Calculated properties

| Crystal | Space group | Case | Theory | Remark | Result |
|---|---|---|---|---|---|
| interstitial-type O defect near the interface of an orthorhombic Hf0.5Zr0.5O2(100) layer on non-crystalline Al2O3 | - | 4.4 Å into the amorphous Al2O3 from interface 1, bonded to 3 Al at charge 0, bonded to 3 Al at charge -2 | HSE06 | one site in one model; a metastable level; not converged with the cell's size; a charge may be bound only by the small cell; its depth differs with its charge; this method missed its lab check | position of the -1/-2 level above the valence-band top of orthorhombic Hf0.5Zr0.5O2 2.13 eV; (-1/-2) charge transition level relative to the o-Hf0.5Zr0.5O2 CBM, measured downward 3.44 eV; defect level (-1/-2) above E_V of a-Al2O3 1.70 eV; trap level (-1/-2) below E_C of a-Al2O3 3.74 eV |
| Si vacancy with added 2 H near the interface of nitrided SiO2 on 4H-SiC(11-20) | - | 2.2 Å into the 4H-SiC from interface 1 | r²SCAN | one site in one model; a metastable level in HSE06; the defect moves or rebonds away from this site; includes a wider rearrangement of the stack; the same calculation in HSE06 missed its lab check | (+2/+1) charge transition level above the VBM of 4H-SiC 0.47 eV |
| reaction Ru(dmbd)(CO)3* → Ru(CH3C(CH)C(CH2)CH3)(CO)3* + H* on Ru(10-15) precovered with 5.9 O per nm² | - | 1.69 nm² cell, dmbd: 2,3-dimethylbutadiene | r2SCAN+rVV10//rev-vdW-DF2 | the same calculation in rev-vdW-DF2 missed its lab check on clean surfaces' barriers; the search may have missed a lower arrangement of the layer; the clean surface was searched harder than the layer; it binds differently on the clean surface | transition-state energy relative to that on the clean surface, both referenced to the gas phase 2.47 eV |
| adsorbate-free Si(100) with tilted dimers in a p(2×2) arrangement | - | band of the antisymmetric C-H stretch of CH3 bonded to N (the lower in wavenumber of 2 such; 2 modes per cell) at the reacting site after the step SiMe3(NMe2) → SiMe3* + NMe2*, 1.2 nm² cell | r2SCAN+rVV10 | not checked against measurements; the product may have lower forms | I_IR per cell (E ⊥ surface) 20 km/mol |
| ZB GaN containing 33.3% calcium and 16.7% niobium (cation basis) | - | stress-free, one quasi-random Ga24Ca16Nb8N48 cell | LDA | not checked against measurements | cell length a 4.744 angstrom |
| amorphous InGaZnO4 with 6.9 OH per nm² | - | band of the Ga-O stretch of OH bonded to Ga and Ti (one mode per cell) at the reacting site after the step O-H* + TiCl4 → O-TiCl3* + HCl, 1.2 nm² cell | PBEsol | one small patch, and a learned potential made the glass; the product may have lower forms | avg. bond length (stretching bonds) 1.945 angstrom |
| an O vacancy near the interface of SiO2 on the polar faces of GaN | - | 3.0 Å into the amorphous SiO2 from interface 1, the Ga face, (0001), of GaN against SiO2, total charge 0, reaction: among the atoms of Si-Si + a free H atom, a step that breaks Ga-O and forms Si-H | HSE06 | one path at one site in one model; not checked against measurements | energy of the final state relative to the neutral site alone and an isolated H atom -1.63 eV |
| the reaction CH3O* → HCHO* + H* on Al-terminated Ni2Al3(10-11) | - | - | rev-vdW-DF2 | not checked against measurements | ΔE_r (each adsorbed species calculated separately) 0.11 eV |
| alpha-quartz SiO2 | P3_221 | oxygen–silicon divacancy (VO–VSi), in its lowest form at each charge | HSE06 | not checked against measurements | trap level E_t − E_v (−1/0) 3.69 eV |
| bixbyite In2O3 | Ia-3 | Bi on In's site, C2-symmetric In site, charge +2, no free-carrier scattering, 1e20 defects/cm³ | PBEsol (partly with r2SCAN force constants) + T-matrix and Boltzmann transport | the same calculation in r2SCAN missed its lab check on dopants that give free carriers | mean phonon-defect scattering rate at 0.5 THz (mass perturbation only) 0.012 ns⁻¹; mean phonon-defect scattering rate at 1 THz (mass perturbation only) 0.22 ns⁻¹; mean phonon-defect scattering rate at 1.5 THz (mass perturbation only) 1.5 ns⁻¹; mean phonon-defect scattering rate at 2 THz (mass perturbation only) 7.8 ns⁻¹; mean phonon-defect scattering rate at 3 THz (mass perturbation only) 36 ns⁻¹; mean phonon-defect scattering rate at 4 THz (mass perturbation only) 31 ns⁻¹ |
| bare Ag(111) | - | ordered monolayer of the carboxylic acid C8H8O2 (R-COOH → RCOO* + ½ H2, R = benzyl), 3.97 molecules per nm², 2 per cell | rev-vdW-DF2 | - | average number of bonds to the surface 2.5 per molecule; mean O_ads–Ag_surf bond length 2.32 angstrom |
| h-BN | - | Be-C pair (BeB–CB), at the measured lattice, charge -1, spin 1/2, about Cs symmetry, nucleus: Be with 3 N at 1.55 to 1.56 Å, part of the defect, 2.53 Å from the atom with the most spin | PBEsol on HSE06 geometries | - | isotropic hyperfine coupling constant for ⁹Be 0.00 MHz; axial hyperfine constant (A∥ − a_iso)/2 of the ⁹Be nucleus -0.19 MHz; e²qQ/h (⁹Be) 2.34 MHz; ∫(ρ↑ − ρ↓) dV over the atom's Voronoi cell 0.012 electrons |
| non-crystalline In–Ga–Zn oxide with [In]:[Ga]:[Zn] = 2:3:1 | - | Ga atom (bonded to 5 O at 1.87 to 2.10 Å), defect-free, quenched sample 8 | HSE06 on r2SCAN geometries | such values missed their lab check; a learned potential made the glass; the sign means little, as η is near 1 | quadrupole interaction constant C_Q of the ⁷¹Ga nucleus 14.5 MHz |
| 4H-SiC | - | S at the Si position (SSi), 4H polytype, charge +2, C3v symmetry, local vibrational mode: the 3rd highest of 3, mostly of atoms other than the defect's S, in a phonon gap | RPBE at r2SCAN's lattice | its lab check passed, but had no case like this | harmonic vibrational frequency 678 cm-1 |
| chlorinated α-Al2O3(0001), with 5.1 terminal Cl and 5.1 bridging OH per nm² | - | reaction O-H* + Ti(OiPr)4 → O-Ti(OiPr)3* + iPrOH (first ligand exchange), 1.37 nm² cell | ωB97M-V//r2SCAN+rVV10 | r2SCAN+rVV10 missed its lab check on barriers; a higher saddle may lie on the way; a lower path may exist; the saddle covers only a later part of the step; the saddle covers only part of the step | reverse activation barrier measured from the adsorbed final state 2.32 eV |
| non-crystalline In–Ga–Zn oxide with [In]:[Ga]:[Zn] = 5:1:6 | - | O atom (bonded to 2 In and 2 Zn; 3.63 Å from the defect) at an O vacancy with one H 3.3 Å away (charge -1; as H on metal; the missing O was bonded to 2 In and 2 Zn; the metals nearest to the vacant site are In at 1.6 Å, Zn at 1.8 Å, Zn at 2.0 Å, Zn at 2.3 Å and Zn at 3.6 Å) | LAK on r2SCAN geometries | such values missed their lab check; a learned potential made the glass; it may ionize in a larger cell; metals trap two of the electrons, and in HSE06 such forms are almost never as stable as charge +1 | ¹⁷O QCC (C_Q) 1.98 MHz |
| the gas-phase dissociation WOCl4(py) → WOCl4 + pyridine | - | py: pyridine | r2SCAN-D4//ωB97X-D3(BJ) | not checked against measurements | energy required to break the bond at T = 0 K 0.98 eV |
| MoS2 (2H polytype, P63/mmc) containing 5.8×10²⁰ As atoms per cm³ on 1.56% of its S lattice sites | - | bulk layered crystal, periodic array of neutral dopants, at the undoped r2SCAN+rVV10 lattice, no spin-orbit coupling | r2SCAN on r2SCAN+rVV10 geometries | the same calculation in HSE06 missed its lab check | computed ΔE_g on doping (host-like band edges) -0.042 eV |
| metathesis reaction Ti(CH3)Cl3 + AlH(CH3)2 → TiHCl3 + Al(CH3)3 in the gas phase | - | - | PW6B95-D3(BJ)//ωB97X-D3(BJ) | not checked against measurements | molar reaction enthalpy Δ_rH at T = 298 K 18.3 kJ/mol |
| bare GaN(10-10) | - | reaction NH3 → NH2* + H* (dissociative adsorption), 0.99 nm² cell | ωB97M-V//r2SCAN+rVV10 | not checked against measurements | adsorption energy prior to reaction, negative for binding -1.60 eV; reaction energy ΔE, separated reactants → product -1.69 eV; reaction energy at the most stable site found, from separated reactants to product -2.15 eV |
| pristine AlN (10-10) facet | - | Sn atom (in C4H12N2Sn; bonded to 2 N, and to N of the surface) of reacted Sn(NMe2)4 (split into C4H12N2Sn (on Al and N), C2H6N (on Al and N) and C2H6N (on Al)), coverage 0.59 per nm² | r2SCAN+rVV10 | other products may be lower | distance from Sn to its nearest bonded N neighbour 2.08 angstrom; longest Sn-N bond distance 2.48 angstrom; interatomic distance of the Sn-N bond (adsorbate to substrate) 2.28 angstrom; height above the topmost non-hydrogen atom of the adsorbate-free surface 2.3 angstrom |
| CrF3(01-12) at its fivefold site | - | reaction Cr* + 3 F* + Hacac(g) → Cr vacancy + CrF2(acac)(g) + HF(g) at a top Cr atom (originally bonded to 5 F), 1.27 nm² cell | r2SCAN+rVV10 | this method missed its lab check on which materials etch; includes a rearrangement of the surface | overall reaction energy, normalized per atom removed 5.45 eV |
| clean β-Si3N4(10-10) surface | - | surface N atom (bonded to 3 Si; 2.0 Å below the adsorbate-free surface's top heavy atom; one of 2 alike) beside reacted SiCl4 (split into Cl2Si (on N) and 2 × Cl (on Si)), coverage 0.76 per nm² | PBEsol ΔSCF on r2SCAN+rVV10 geometries | its lab check passed, but had no case like this; other products may be lower | N 1s binding energy (referenced to the vacuum level of the adsorbate-free surface, calibrated to one measured line) 403.55 eV; N 1s core-level shift with respect to the substrate line -0.11 eV |
| gas-phase dissociative ionization e⁻ + Y(NH2)(OEt)2 → Y(NH2)(OEt)⁺ + OEt + 2 e⁻ | - | - | CCSD(T)//ωB97X-D3(BJ) | not checked against measurements; a structure keeps a stray imaginary mode | 0 K thermochemical threshold energy 10.38 eV |
| amorphous oxide of Ga and Zn in the atomic ratio 2:1 | - | Ga atom (neighbours O at 1.79, 1.84, 1.88 and 1.90 Å; nearest metal Zn at 2.89 Å; 2.29 Å from the defect) at interstitial H (charge +1; as a hydroxyl; nearest metals Ga at 2.3 Å, Zn at 2.4 Å, Ga at 2.5 Å, Ga at 2.5 Å and Zn at 2.6 Å) | HSE06 on r2SCAN geometries | such values missed their lab check; a learned potential made the glass; the sign means little, as η is near 1 | quadrupole interaction constant C_Q of the ⁷¹Ga nucleus 16.6 MHz; electric field gradient asymmetry parameter 0.91 |
| RuSi | Pm-3m | Rh on Ru's site, rich limits set by the pure elements or spontaneous vacancies, ignoring other compounds | optB86b-vdW on r2SCAN geometries | not checked against measurements | Rh impurity formation energy in the Ru-rich limit, referenced to bulk Rh -0.38 eV; Rh impurity formation energy in the Si-rich limit, referenced to bulk Rh -0.98 eV |
| heavily Se-doped In2O3 (Ia-3) with 2.08% substitution on the O sublattice (9.5×10²⁰ cm⁻³) | - | periodic array of neutral dopants, at the undoped r2SCAN lattice, no spin-orbit coupling | HSE06 on r2SCAN geometries | not checked against measurements | computed average energy of the Se p in-gap band measured from the valence-band maximum 0.61 eV; computed selenium p gap-level bottom, from the VBM 0.35 eV; computed E_top − E_VBM of the Se p level in the gap 0.87 eV; in-gap Se p-level filling 100 %; share on Se of the Se p level in the gap 31 % |
| anatase (TiO2) | - | Co at the Ti position (CoTi), charge -2, spin 3/2, about C2 symmetry, nucleus: Co with 6 O at 2.02 to 2.13 Å, part of the defect and with the most spin | DD-PBE0 on HSE06 geometries | - | ∫(ρ↑ − ρ↓) dV over the atom's Voronoi cell 2.685 electrons |
| MgO | Fm-3m | N on O's site next to Na on Mg's site, charge -1, spin 1/2, about C4v symmetry, nucleus: N with 5 Mg at 2.10 to 2.12 Å and 1 Na at 2.21 Å, part of the defect and with the most spin | DD-PBE0 on HSE06 geometries | - | isotropic hyperfine parameter A_iso of ¹⁴N 15.3 MHz; ¹⁴N anisotropic hyperfine constant b (A∥ = a + 2b) 37.7 MHz; ¹⁴N quadrupole coupling constant e²qQ/h 6.81 MHz; ∫(ρ↑ − ρ↓) dV over the atom's Voronoi cell 0.828 electrons |
| Y atom dissolved interstitially in amorphous Ta39Al14N47 | - | relaxed from the largest voids, mean over sites | RPBE on r2SCAN geometries | the same calculation in r2SCAN missed its lab check; a learned potential made the glass; other atoms move most in some hops; single hops understate the barrier to diffusion | single-hop diffusion barrier, easiest hop 1.74 eV; dissolution energy at the saddle point of the lowest-barrier hop, relative to bulk Y 1.43 eV |
| gaseous AlH2(tBu) | - | name: (tert-butyl)dihydridoaluminium | binary-encounter-Bethe (BEB) theory on G0W0 levels//ωB97X-D3(BJ) | not checked against measurements | electron-impact ionisation rate coefficient for Maxwellian electrons at kT = 2 eV 4.1e-16 m³/s; electron-impact ionisation rate coefficient for Maxwellian electrons at kT = 3 eV 3.4e-15 m³/s; electron-impact ionisation rate coefficient for Maxwellian electrons at kT = 5 eV 2.3e-14 m³/s; electron-impact ionisation rate coefficient for Maxwellian electrons at kT = 10 eV 1.2e-13 m³/s |
| Se vacancy with added F near the interface of h-BN on monolayer WSe2 | - | 1.6 Å into the monolayer WSe2 from interface 1 | r2SCAN+rVV10 | one site in one model; includes a wider rearrangement of the stack; not checked against measurements | binding energy (positive if bound) relative to interstitial F 0.1 Å into the monolayer WSe2 (Fermi level at the VBM of monolayer WSe2) 2.97 eV; binding energy (positive if bound) relative to interstitial F 0.1 Å into the monolayer WSe2 (Fermi level at mid-gap of monolayer WSe2) 1.59 eV; binding energy (positive if bound) relative to interstitial F 0.1 Å into the monolayer WSe2 (Fermi level at the CBM of monolayer WSe2) 0.69 eV |